Simulation summary

Crystal, Symmetry, Case, lab value, Theory, Result
Ba2AgAs, R-3m, -, -, GGA-PBEsol, minimum optical phonon frequency ω_min at the Γ point (imaginary modes negative) 57.92 1/cm
Ir1 Ni2 Ru1 Si2, "P4mm, tetragonal", -, -, PBEsol+SOC, net spin moment 0.04 Bohr magnetons per atom
In1 Si1 Ti1, "Cmcm, orthorhombic", -, -, PET-OMAD-S (machine-learned potential), enthalpy of formation -0.32 eV atom⁻¹
Sc6PtAl2, P-62m, -, -, GGA-PBEsol, cell volume per atom 20.9 A^3/atom
As1 In1 Te1 Zn1, "R3m, rhombohedral", -, -, HISS, calculated bandgap energy 1.34 eV
Cs1 Ge1 I6 Sb1, "P312, trigonal", 4 GPa, -, PBE0, cell volume per atom 39.7 A^3/atom
Sc5 Ti1 W2 Zn4, "I4mm, tetragonal", -, -, r²SCAN+D3(BJ)-ATM, electronic DOS in a window of about ±0.4 eV centered on the Fermi energy 1.014 states/eV per atom
Cd2 Ga1 Na1 S2 Se2, "Fmm2, orthorhombic", -, -, PET-MAD-S 1.6 (machine-learned potential), bulk modulus K 44 GPa
MgZnSi2P4, I-4, -, -, HSE, cell volume per atom 20.0 A^3/atom
Au1 Ga1 Sn1, "F-43m, cubic", -, -, WC, cell volume per atom 22.4 A^3/atom
KAuSe2, P4/mbm, -3% biaxial strain in the (100) plane, -, GGA-PBEsol, calculated bandgap energy 0.80 eV
CrCl3, R-3c, on the lattice of MoCl3, unstrained CrCl3 (vacancy-ordered CdCl2 type): ordered moment = 3 μB (for Cr), GGA-PBEsol, maximum local spin moment 2.676 μB
Hf2NbMo3, R-3m, -, -, GGA-PBEsol, minimum optical phonon frequency ω_min at the Γ point (imaginary modes negative) 136.1 1/cm; e-ph resistivity at 300 K (I ∥ ab) 13.30 μΩ·cm; phonon contribution to the c-axis resistivity at 300 K 15.70 μΩ·cm; EPC constant λ 0.293; electron mean free path λ (300 K) 9.448 nm
GeSi2, P3m1, -1.2% uniaxial strain along [0001], -, PET-OMat-S (machine-learned potential), cell volume per atom 21.2 A^3/atom
TiTaHfRu3, P3m1, on the lattice of TiTaNbRu3, -, HSE, calculated bandgap energy 0.00 eV
Cs4KCuO2S, P4/mmm, -, -, r²SCAN, enthalpy of formation -1.16 eV atom⁻¹